First-principles data

At the r2SCAN+rVV10 level, an orthorhombic BaTiO₃(010)/La₂Si₂O₇(011) stack shows an interface separation energy of 1.09 J/m2, a minimum atom–atom distance between film and substrate of 2.33 Å and a potential step due to the interface dipole of 1.71 eV.

According to r2SCAN with hybrid band edges, a-Hf₂Lu₂O₇ on top of 4H-SiC (remark: a learned potential made the glass; this method failed a lab check: barrier for electrons) has a conduction band offset (insulator relative to the semiconductor) of 0.647 eV.

At the r2SCAN+rVV10 level, a BP(110)/tetragonal BaTiO₃(110) stack shows an interface separation energy of 1.54 J/m2, a minimum atom–atom distance between film and substrate of 1.44 Å and a potential step due to the interface dipole of 2.02 eV.

According to DFT (r2SCAN), Y in place of Co at the interface of CoSi2(001) on Si(001), with half a plane of Co (1.69×10¹⁴ per cm²) (remark: another sort of site lies lower; the contact is strongly strained; a lone dopant may differ; an idealized interface; this method failed its lab check) has an E_seg (relative to bulk CoSi₂) of -3.74 eV.

According to r2SCAN+rVV10, a NiAs(101̄0)/TlBiS₂(101̄4) stack (remark: this method failed a lab check: work of separation) has an interface separation energy of 0.54 J/m2.

At the r2SCAN+rVV10 level, double-layer CrGeTe₃ shows an out-of-plane interlayer stiffness of 42.6 GPa/nm, an interlayer sliding stiffness of 13.2 GPa/nm and an interlayer gap d_gap (nucleus to nucleus) of 3.508 Å.

According to r2SCAN+rVV10, F-43m GaSb(110) on P2/c ScTaO4(110) has an interface separation energy of 0.42 J/m2, a minimum atom–atom distance between film and substrate of 1.89 Å and a potential step due to the interface dipole of 0.65 eV.

According to r2SCAN+rVV10, P63/mmc AlTi4N3(0001) on F-43m ZnTe(100) (remark: this method failed a lab check: work of separation) has an interface separation energy of 2.23 J/m2.